Computed values

Compound & Space group & Method & Density of states within about 0.4 eV of the Fermi energy [states/eV per atom] & Maximum local spin moment [μB] \\
\hline
CrAl$_{3}$ & I4/mmm, tetragonal & r2SCAN+rVV10 & 0.284 & 2.837 \\